DFT (PBE) predicts that TiGeO4 (space group Pnc2) has a calculated bandgap energy of 2.41 eV.